According to PBEsol+DMFT, the (10-10) trigonal MnIr3Al2 surface in #164 (14.7 Å thick film) has a largest lasting moment of a d shell in the paramagnet of 3.654 μB and a largest instantaneous moment of a d shell of 3.807 μB.

According to rev-vdW-DF2, Ba2MgPtO6 in Fm-3m has a density of states within about 0.4 eV of the Fermi level of 0.630 states/eV per atom.

At the HSE06 level, the (11-20) hexagonal Sc4GaC2Bi surface in #187 (8.4 Å thick film) (remark: doubtful: it includes the strain energy of another functional's geometry) shows a surface energy of 1.42 J/m2.

According to r2SCAN+rVV10, tetragonal Fr4TlF5 in #79 has a computed widest gap near the Fermi level of 4.865 eV and a computed gap between filled and empty levels of 4.865 eV.

According to r2SCAN+SOC, the (101) surface of PdTl2 in I4/mcm (10.9 Å film) (remark: doubtful: it includes the strain energy of another functional's geometry) has a surface energy of 0.53 J/m2.

At the r2SCAN level, the (100) surface of ScRhCuSi2 in I-4m2 (7.7 Å film) shows a work function of 4.24 eV.

According to r2SCAN, K substituting for Ba (site 1 of 2) in Ba3YHf2O9 in P-3m1 (11.1% K) has a density of states within about 0.4 eV of the Fermi level of 0.729 states/eV per atom.

According to r2SCAN, a neutral Se interstitial in orthorhombic La3GeSe2 in #71 (vs. pure elements, 30 atoms/cell) has a formation energy of 0.43 eV.

At the MACE-MPA-0 (machine-learned potential) level, Ti2RhSi2 in P4/mbm shows an elastic constant C44 of 107.2 GPa, a Poisson's ratio (Hill average) of 0.274, a longitudinal speed of sound in a polycrystal of 6.737 km/s, a transverse speed of sound in a polycrystal of 3.760 km/s and an elastic Debye temperature of 510.6 K.

According to LDA, cubic Lu2Ir2O7 in #227 has a density of states within about 0.4 eV of the Fermi level of 0.459 states/eV per atom.

At the WC level, tetragonal CrCoAl5 in #123 shows a density of states within about 0.4 eV of the Fermi level of 0.472 states/eV per atom, a spin polarisation near the Fermi level of 11.93 % and a largest spin moment on one atom of 2.251 μB.

At the HSE06 level, Hf replacing Zr in orthorhombic PbZrO3 in #55 (site fraction 1/8) shows a lattice constant a of 5.914 Å, a lattice constant b of 11.79 Å, a lattice constant c of 8.209 Å, a mean distance from the doped site to its 6 nearest neighbours of 2.098 Å and a change in volume per atom of -0.132 %.

According to PBEsol+DMFT, cubic FeCo2Ga in #225 has a largest lasting moment of a d shell in the paramagnet of 2.603 μB and a largest instantaneous moment of a d shell of 2.803 μB.

According to r2SCAN+rVV10, vanadium replacing Sn in orthorhombic Ca2SnO4 in #74 (site fraction 1/4) has a net spin moment of the cell of 1 μB and a largest spin moment on one atom of 0.850 μB.

According to PET-MAD-S 1.6 (machine-learned potential), Sc6Ga2N in Fm-3m (remark: without LO-TO splitting) has a highest zone-center phonon of 505 cm-1.

According to LDA, a neutral B interstitial in hexagonal ScV2B6 in #191 (27-site supercell) has a density of states within about 0.4 eV of the Fermi level of 0.341 states/eV per atom.

At the PBEsol level, the (111) cubic Cu3Si surface in #221 (10.4 Å thick film) shows a work function of 4.90 eV.

According to MS-PBEl, Hf2VTa6C6 in Immm has a magnetic moment of 0.00 μB/atom.

At the HSE06 level, orthorhombic AgAu5Cu in #44 shows a density of states within about 0.4 eV of the Fermi level of 0.224 states/eV per atom.

At the vdW-DF3-opt1 level, Zn replacing Li in monoclinic Li2Ba2ZrS5 in #12 (site fraction 1/6) shows a substitution energy of 1.20 eV.

According to r2SCAN+rVV10, Y substituting for La in LiLa2FeO6 in R-3 (1 in 8) (remark: not the ground state) has a net spin moment of the cell of 12 μB and a largest spin moment on one atom of 2.445 μB.

According to PBEsol, As replacing Si in tetragonal CaRh2GaSi in #107 (site fraction 1/5) has a substitution energy of 0.16 eV.

At the HSE06 level, hexagonal CsLuTe2 in #194 shows a computed smallest direct gap of 2.763 eV and a hole mass (harmonic mean over directions) of 0.398 m_e.

According to mBEEF, the (101) tetragonal Sc5ZrAu4 surface in #123 (9.8 Å thick film) has a work function of 3.80 eV.

At the TASK level, the (110) cubic CaYIr surface in #216 (16.6 Å thick film) (remark: doubtful) shows a work function of 2.36 eV.

According to PBEsol, La replacing Ba in orthorhombic Ba2Au3AgGa4 in #21 (site fraction 1/6) has a substitution energy of -0.48 eV.

According to r2SCAN, BeCdGe2As4 in I-4 has a volume of 22.5 Å³/atom.

According to PBEsol, tetragonal MgLaZnIn2 in #119 has a bulk modulus of 59 GPa.

At the PBEsol level, a neutral N-site vacancy (site 3 of 5) in monoclinic Nb5WCN5 in #8 (36-site supercell) shows a density of states within about 0.4 eV of the Fermi level of 0.288 states/eV per atom.

At the HISS level, orthorhombic Mg2ZnO3 in #40 shows a computed band gap of 4.47 eV.

At the LDA level, neutral antisite Bi on the Ti sublattice in tetragonal CuTi2Bi3 in #115 (vs. pure elements, 24 atoms/cell) (remark: doubtful: it includes the strain energy of another functional's geometry) shows a formation energy of 0.90 eV.

At the r2SCAN level, triclinic Pt3Cu16Au2Zn3 in #1 (dopants on nearby sites) shows a shortest distance between the two Au atoms of 2.776 Å.